{"formula": "Sn₁₆O₃₁", "sg": "Fmm2", "case": "gap: G0W0, wavelength: 589, thickness: 500", "xc": "r2SCAN with independent particles and G0W0's gap, at long wavelengths", "zero-frequency IPA refractive index n(0)": 2.09, "long-wavelength birefringence in the independent-particle approximation": 0.151}
{"formula": "RhVO₄ (rhodium vanadate)", "sg": "Cmm2", "xc": "r2SCAN+U", "total magnetic moment per atom [μ_B/atom]": 0.0}
{"formula": "MgInAlS₄", "sg": "R3m", "xc": "r2SCAN meta-GGA", "density [g cm⁻³]": 3.08, "formation energy with respect to competing phases [meV/atom]": 43, "crystal binding energy relative to isolated atoms [eV atom⁻¹]": 3.97}
{"formula": "ordered In₀.₂₅Al₀.₇₅Sb", "sg": "I4̄2m", "case": "temperature: 600, bands: hse06, carriers: electrons, doping: 19", "xc": "r2SCAN's bands fitted to HSE06's (with spin-orbit coupling)", "HSE06+SOC band gap of the bands used [eV]": 1.40}
{"formula": "PtSeS", "sg": "F4̄3m", "xc": "r2SCAN+rVV10", "total magnetic moment per atom [μ_B/atom]": 0.0}
{"formula": "BiSbTe₃", "sg": "P2₁/m", "case": "temperature: 600, bands: hse06, carriers: holes, doping: 19", "xc": "strained cells' stresses (r2SCAN+rVV10)", "longitudinal modulus M passed to AMSET [GPa]": 54}
{"formula": "NaGa₃(SeO₄)₂F₆", "sg": "R3̄m", "xc": "HSE06 hybrid DFT", "calculated minimum direct band gap [eV]": 5.53, "density [g cm⁻³]": 3.74, "formation energy with respect to competing phases [meV/atom]": 25}
{"formula": "Cs₆GaSb₃", "sg": "P2₁/m", "xc": "HSE06+D3", "calculated minimum direct band gap [eV]": 1.55, "density [g cm⁻³]": 4.98, "formation energy with respect to competing phases [meV/atom]": -58}
{"formula": "PaTa₂B₃O₁₂", "sg": "C2/c", "xc": "HSE06 hybrid DFT", "calculated minimum direct band gap [eV]": 4.13}
{"formula": "Au₈Si₃", "sg": "Ibam", "case": "(211) facet", "xc": "r2SCAN meta-GGA", "remark": "perhaps lowered by a distortion", "surface energy σ [J/m^2]": 0.4}
{"formula": "CuHg₂GaTe₄", "sg": "I4̄2m", "xc": "r2SCAN+rVV10", "E_f [eV atom⁻¹]": -0.2}
{"formula": "CdSe", "sg": "P42/mnm", "xc": "HSE06 hybrid DFT", "calculated minimum direct band gap [eV]": 1.65, "density [g cm⁻³]": 5.22, "formation energy with respect to competing phases [meV/atom]": 33, "observed": "CdSe (P63mc): density 5.74 g/cm³ (300 K); CdSe (hexagonal, P63mc): band gap 1.7 eV"}